Computed values

beta-ZrF₄ (100), ligand transfer F* + Ga(NMe2)3 → NMe2* + GaF(NMe2)2, which hands NMe2 to a top Zr atom (originally bonded to 6 F), 1.54 nm^2 surface supercell
functional: r²SCAN+rVV10
remark: not checked against measurements
energy of the most strongly bound state found relative to the separated reactants: -2.56 eV
reaction energy from the most strongly bound state found to the separated products: 2.45 eV

CH3CCH adsorbed on Al-terminated Ni2Al3(10-11)
functional: RPBE//rev-vdW-DF2
remark: the same calculation in rev-vdW-DF2 missed its lab check
adsorption energy E_ads (negative = bound): -1.87 eV
formation energy w.r.t. CH₄(g) + H₂(g): 3.10 eV

Ni atom inserted into amorphous ZrSiO₄, net charge +2, Fermi energy at midgap, cell average over ground-state sites
functional: r2SCAN
remark: not checked against measurements; a learned potential made the glass
E_sol vs. bulk Ni: 0.28 eV
solution energy relative to an isolated Ni atom: -4.31 eV

Ge (Fd-3m) doped with 0.781 at.% substitutional Mg (3.4×10²⁰ cm⁻³), neutral dopants on a regular lattice, r2SCAN cell of the dopant-free crystal
functional: r2SCAN
mean stress-free linear lattice strain: 0.111 %
(Δa/a)/N_dopant: 3.26 Å3

zincblende SiC, complex formed by antisite C on the Si sublattice and H in an interstitial position (C_{Si}–Hᵢ), 3C polytype, charge 0, spin 1/2, about C3v symmetry, nucleus: C with 1 C at 1.57 Å and 3 Si at 1.90 to 1.95 Å, 1.57 Å from the atom with the most spin, mean of 3 alike
functional: DD-PBE0 on HSE06 geometries
isotropic ¹³C hyperfine coupling constant: -10.5 MHz
anisotropic ¹³C HFC A_aniso (A∥ = A_iso + 2A_aniso): 1.76 MHz
atomic spin population (Voronoi partitioning): 0.017 electrons

pristine (111) facet of Ni, ordered monolayer of the sulfonic acid C4H10O3S (R-SO3H → RSO3* + ½ H2, R = butyl), areal density 3.85 nm⁻², 1-molecule supercell
functional: BEEF-vdW on rev-vdW-DF2 geometries
remark: this kind of calculation missed its lab check; such changes were mostly too negative
work-function modification Δϕ due to the coating: -0.29 eV

zinc-blende GaAs (F-43m), Si on As's site next to a vacancy of As, net spin 0 μB at charge 0 and 1 μB at charge -1
functional: HISS
remark: one charge is never the lowest (negative U); such values missed their lab check
full width at half maximum of the emission band at 0 K for hole capture at charge -1: 0.16 eV

gaseous PBr2, name: phosphorus dibromide
functional: binary-encounter-Bethe (BEB) theory on G0W0 levels//ωB97X-D3(BJ)
remark: this method missed its lab check
maximum total electron-impact ionization cross section: 12.3 Å²